the gas-phase dissociative electron attachment e⁻ + SiH2ClBr → SiH2Cl + Br⁻ by r2SCAN-D4//ωB97X-D3(BJ) (remark: not checked against measurements) => thermochemical threshold energy at 0 K 0.58 eV
dissociation of adsorbed CCN into adsorbed C2 and adsorbed N on the Ru/Si-terminated (110) surface of CsCl-type RuSi by rev-vdW-DF2 (remark: this method missed its lab check; a much lower path may exist) => activation barrier from the adsorbed reactant 2.11 eV
SiBr2I adsorbed on Si-terminated tetragonal MoSi2(112) by RPBE//rev-vdW-DF2 (remark: the same calculation in rev-vdW-DF2 missed its lab check) => formation energy (against HBr(g), SiH4(g), HI(g) and H2(g)) -2.53 eV
elementary step SiClCH₃* → CH₃* + SiCl* on Si-terminated PtSi(011) (b < a < c setting) by r2SCAN+rVV10//rev-vdW-DF2 (remark: not checked against measurements) => reaction energy (each species adsorbed separately) -0.62 eV
SrTiO₃ perovskite with 2 Y on Ti sites and 1 oxygen vacancy per 4 f.u., configuration: lowest-energy found, stress: none, space group: Pm by r2SCAN+rVV10 (remark: not checked against measurements) => share of O in the valence band edge 0.96, share of Ti in the conduction band edge 0.56, share of O in the conduction band edge 0.24, share of Sr in the conduction band edge 0.18
clean Ru(0001) surface, reaction Hf(NMe2)4 → Hf(NMe2)3* + NMe2* (Hf(NMe2)4 = tetrakis(dimethylamido)hafnium) at a full inhibitor layer of hexanethiol (bound by HexSH → C6H13S* + ½ H2; 5.7 per nm²), cell footprint 1.57 nm² by optB88-vdW//r2SCAN+rVV10 (remark: not checked against measurements; from a constrained structure, not a true saddle; the inhibitors move aside, over an unknown barrier) => transition-state energy (relative to the separated reactants) 8.33 eV, activation barrier (from the adsorbed state) 9.00 eV, shift of the transition-state energy by the inhibitor (inhibited less uninhibited surface, each at its best site) 10.89 eV
oxidative attack of H₂O₂ together with NH₃ on the Si–Si bond of the silicon model cluster Si(SiH₃)F₂-SiH₃ in water, 3 additional explicit water molecules, 1 M preassociated etchant, stepwise oxidation by B3LYP-D4/C-PCM (remark: this method missed its lab check) => Gibbs energy rise at 25 °C (between the two points that set ωB97M-V's barrier) 20.8 kJ/mol
InGaZnO₄ in a low-density amorphous state at 5.53 g/cm³, O atom (bonded to 2 In and 1 Zn; 3.04 Å from the defect) (the higher in coupling of 2 such) at an O vacancy holding one H (charge +1; as H on metal; the missing O was bonded to 3 In and 1 Zn; nearest metals In at 1.8 Å, In at 2.5 Å, In at 2.8 Å, In at 2.9 Å and Zn at 3.0 Å) by HSE06 on r2SCAN geometries (remark: such values missed their lab check; a learned potential made the glass) => quadrupole coupling C_Q of ¹⁷O 6.09 MHz
an extra Sb atom in organosilicate glass (SiCOH) with CH2 as a quarter of its bridges, mean over cells' lowest sites by HSE06 on r2SCAN geometries (remark: not checked against measurements; the glass is a bond-switching model; inside a band) => transition level above valence band (+3/+2) -0.08 eV
SiO₂ (amorphous, ordinary density, from bond switching), one CO2 molecule, bottleneck aperture in one simulation box, ringed by 8 Si and 8 O atoms, centered 2.42 Å from the closest atom of the empty glass, 2.63 Å O-to-O closest contact by r2SCAN+rVV10 (remark: the glass is a bond-switching model) => length of the hop over the barrier 2.2 Å, largest net move of an atom of the glass in the hop over the barrier 0.1 Å, barrier of that single hop from its shallower side (at coarser settings) 0.18 eV, barrier of that single hop from its deeper side (at coarser settings) 0.40 eV
a free-standing (112) film of 8 cation layers cut from tetragonal (P42/nmc) ZrO2, indexed on a 3.6 × 3.6 × 5.2 Å cell, with 1 × (O replaced by 2 F) on each face per 37 Å² cell by HSE06 on r2SCAN+rVV10 geometries (remark: this method missed its lab check; it may have no barrier to the lower form; only metastable; the k-mesh can miss a band edge) => ionisation energy (from the bulk band edge, mean of both faces) 9.59 eV
oxygen vacancy near the a-SiO₂/a-InGaZnO₄ interface, 3.1 Å into the amorphous InGaZnO4 from interface 2, total charge +1, reaction: H in the O vacancy → the vacancy + H on a nearby anion by r2SCAN + transition-state theory with a kT/h prefactor (remark: one path at one site in one model; not checked against measurements) => log10 of the zero-point-corrected forward rate per second (at 125 °C) 1.6, log10 of the zero-point-corrected forward rate per second (at 400 °C) 6.4
H interstitial in amorphous In-Ga-O (In:Ga = 3:1), Fermi energy at E_C, chemical potential set by ½H₂ by DD-PBE0 (remark: a learned potential made the glass; not checked against measurements) => standard deviation over samples of the formation energy at the most stable site (charge +1) 0.17 eV, standard deviation over samples of the formation energy at the most stable site (charge -1, counting only the hydride at -1) 0.17 eV
a-Si₃N₄ with an areal density of 4.3 per nm² for NH₂ and 4.3 per nm² for NH, reaction Mo(CO)6 → MoC6O6(NH2)* (in which the surface's Si-N bond parts, with what it took from the surface in brackets) at a full inhibitor layer of trichloro(propyl)silane (bound by Si(nPr)Cl3 + H* → SiC3H7Cl2* + HCl; 2.6 per nm²), cell footprint 1.16 nm² by rev-vdW-DF2//r2SCAN+rVV10 (remark: not checked against measurements; a higher saddle may lie on the way; an unconfirmed saddle; its edge-sharing tetrahedra may be unusually reactive; one patch of a glass that a learned potential made; the slab has a lower form) => transition-state energy (relative to the separated reactants) 2.74 eV, activation barrier (from the adsorbed state) 3.27 eV, shift of the transition-state energy by the inhibitor (inhibited less uninhibited surface, each at its best site) 1.70 eV
Ge dangling bond with three Ge back-bonds in the near-interface region of Ge(001) covered by GeO₂, 1.5 Å into the Ge from interface 2, total charge +1, reaction: Ge-H + H on an anion → bare Ge + H2 by HISS + transition-state theory with a kT/h prefactor (remark: one path at one site in one model; the reactants have a lower arrangement; not checked against measurements) => log10 of the zero-point-corrected forward rate per second (at 125 °C) 2.3, log10 of the zero-point-corrected forward rate per second (at 400 °C) 6.8
amorphous Hf2Si2O5N2, reaction Si-O + H2O → Si-OH + H-O of one molecule with one Si-O bond, at one 1.7 Å bond picked as typical, with the attacked Si bonded to 3 O and 1 N, and the leaving O to 2 Si and 1 Hf at angles of 121° and 127° to the bond by r2SCAN on r2SCAN+rVV10 geometries (remark: barely checked against measurements; a learned potential made the glass; other bonds change too; probably about 0.2 eV too low, to judge by coupled cluster on molecules; the search is unsure in glasses with a metal) => transition-state energy (relative to the free gas and the empty glass) 2.36 eV